DFT (r2SCAN) gives brittle cleavage along a (111) sheet of Ag solutes occupying Cu lattice sites in copper (Fm-3m) (Ag in the uncleaved crystal, Ag areal density 6.03 nm⁻², i.e. 1 per 3 primitive 2D cells, uncharged cell, interlayer spacing 2.06 Å at the cut) a Bader charge of Ag of -0.18 e, a shortest Ag-Cu distance of 2.527 Å and an expansion normal to the sheet of 0.21 Å.

r²SCAN-D4/SMD//B3LYP-D4 gives water-induced rupture of the Ge–Ge bond in the model germanium cluster GeH(GeH₃)(OH)-GeH₃ with the aid of NH₃ in aqueous medium (3 extra explicit H2O, [etchant] = 1 M, associative pathway) (remark: this method missed its lab check) a Gibbs energy of the reactant complex relative to the separated reactants (25 °C) of 16.5 kJ/mol, a Gibbs energy of the first intermediate relative to the separated reactants (adduct, 25 °C) of 50.2 kJ/mol, a Gibbs energy of the second transition state relative to the separated reactants (Ge-Ge breaks, 25 °C) of 97.9 kJ/mol, a Gibbs energy of the second intermediate relative to the separated reactants (with the bond broken and a new group on the center, 25 °C) of 78.2 kJ/mol, a Gibbs energy of the third transition state relative to the separated reactants (H transfer, 25 °C) of 91.5 kJ/mol and a Gibbs energy of the product complex relative to the separated reactants (25 °C) of 14.5 kJ/mol.

r²SCAN+rVV10//rev-vdW-DF2 predicts that the decomposition of the BF adsorbate to B and F adatoms on iridium (100) (remark: the same calculation in rev-vdW-DF2 missed its lab check) has an activation barrier from the adsorbed reactant of 1.99 eV.

r²SCAN ΔSCF on r²SCAN+rVV10 geometries gives a surface O atom (bonded to 3 Zn, and to Ti of the adsorbate; 1.1 Å below the adsorbate-free surface's top heavy atom; one of 3 alike) beside the adsorbed product of the step TiCl3* → TiCl2* + Cl* (earlier: TiCl4 dissociates at its bond to Cl) on clean wurtzite ZnO(10-10) (adsorbed at a surface density of 0.75 × 10¹⁴ per cm²) (remark: its lab check passed, but had no case like this; the product may have lower forms) a core-level O 1s binding energy (from the vacuum level of the adsorbate-free surface, calibrated to one measured line) of 535.68 eV, a core-level O 1s binding-energy shift (relative to the substrate's own line) of 0.21 eV, an initial-state part of the O 1s shift (relative to the substrate's own line) of 0.22 eV and a final-state (screening) part of the O 1s shift (relative to the substrate's own line) of -0.01 eV.

hybrid DFT (HSE06) gives a defect pair of an Al dopant on a Ga site and an interstitial F atom in α-gallium nitride (charge 0, spin 1/2, about Cs symmetry, nucleus: F with 1 Al at 1.72 Å, part of the defect, 2.1 Å from the atom with the most spin) (remark: this charge is never the stable one; in a test radical the isotropic part was over 25% off the all-electron value) a principal ¹⁹F hyperfine value (smallest in size) of 265 MHz, a principal ¹⁹F hyperfine value (middle in size) of 266 MHz, a principal ¹⁹F hyperfine value (largest in size) of 724 MHz and a core-polarization part of the isotropic ¹⁹F hyperfine coupling of -100 MHz.

r²SCAN+rVV10 predicts that the reaction O-Pd(acac)* + N2H4 → O-Pd(NHNH2)* + Hacac (co-reactant's ligand exchange; following O-H* + Pd(acac)2 → O-Pd(acac)* + Hacac; the grafted Pd is bonded to one O and one OH of the surface) on (101)-oriented alpha-cristobalite SiO₂ with a silanol number of 4.9 OH/nm2 (all single silanols) (1.63 nm² surface cell) (remark: this method missed its lab check on barriers; a barrierless path may exist; the path ends above the lowest product, and the step's own rise may be far lower) has an overall barrier (largest rise from any state to a later one, desorption included) of 2.77 eV.

r²SCAN+rVV10 predicts that an unsupported (001) nanosheet comprising 6 cationic layers of m-ZrO₂ (P21/c) (2×1 cell, bare, 2 Dy on Zr sites and 1 O vacancy per 54 Å² cell, dopants in the middle layers) (remark: not checked against measurements; includes the doped film's leaving its phase; the k-mesh can miss a band edge; 4f levels left out) has an ionisation energy (face with the higher vacuum level) of 8.08 eV, an ionisation energy (face with the lower vacuum level) of 8.05 eV, an electron affinity (face with the higher vacuum level) of 3.86 eV, an electron affinity (face with the lower vacuum level) of 3.83 eV and a calculated band gap (counting any surface states) of 4.22 eV.

hybrid DFT (HSE06) gives Ca on Hf's site next to interstitial H in monoclinic HfO2 (P21/c) (charge 0, spin 1/2, about C1 symmetry, nucleus: O with 3 Hf at 2.10 to 2.15 Å and 1 O at 2.31 Å, 2.31 Å from the atom with the most spin) (remark: this charge is never the stable one) an isotropic ¹⁷O hyperfine coupling a of -53.0 MHz, an axial ¹⁷O hyperfine coupling b (A∥ = a + 2b) of -53.5 MHz, a quadrupole coupling eQVzz/h of ¹⁷O of -5.08 MHz, a field-gradient asymmetry η of 0.28, a net spin on the atom (in its Voronoi cell) of 0.327 electrons and a net s spin on the atom (in its PAW sphere) of 0.009 electrons.

hybrid DFT (HSE06) predicts that a defect pair of a C dopant on a B site and a S dopant on a N site in boron nitride (F-43m) (charge +1, spin 1/2, about C3v symmetry, nucleus: N with 4 B at 1.54 to 1.56 Å, 3.68 Å from the atom with the most spin, mean of 3 alike) has a principal ¹⁴N hyperfine value (smallest in size) of 4.94 MHz, a principal ¹⁴N hyperfine value (middle in size) of 4.97 MHz, a principal ¹⁴N hyperfine value (largest in size) of 5.73 MHz and a core-polarization part of the isotropic ¹⁴N hyperfine coupling of -0.09 MHz.

ωB97M-V/SMD//B3LYP-D4 gives the intermediate in the aqueous cleavage of the Si-O bond of SiH(GeH3)2-OH (a cluster model of SiGe) by F⁻ (3 further explicit waters, etchant at 1 mol/L, associative path; at this point: adduct) a Si-O Wiberg bond order (bond to the leaving group) of 0.67, an intrinsic atomic orbital charge on the central Si of 0.99 e, an intrinsic atomic orbital charge on the leaving O of -0.88 e and a Si-F Wiberg bond order (new bond) of 0.37.

rev-vdW-DF2 predicts that the band of the antisymmetric N-H stretch of weakly hydrogen-bonded NH2 bonded to Si (mixed with the symmetric N-H stretch of hydrogen-bonded NH2 bonded to Si; one mode per cell) at the reacting site before the step N-H* + SiMe3(NMe2) → N-SiMe3* + HNMe2 on a-Si₃N₄ with 4.3 NH₂ sites/nm² and 4.3 NH sites/nm² (1.2 nm² supercell) (remark: one small patch, and a learned potential made the glass) has a mean length of the stretching bonds of 1.026 Å.

ωB97M-V//r²SCAN+rVV10 predicts that the reaction Hf(OCH3)2* + 2 F* → Hf vacancy + HfF2(OCH3)2(g) at a top Hf atom (originally bonded to 6 F; already out on the surface, 6.3 Å from its lattice site) on fluorine-terminated m-HfO₂(-111) with a F surface density of 18.3 nm⁻² (for a reconstructed variant of the surface, lateral cell area 1.31 nm²) (remark: not checked against measurements; includes a rearrangement of the surface; the surface has many rebuilt forms, and lower ones may exist; the surface is metastable, as it has a lower form) has a desorption energy of the etch product of 3.15 eV.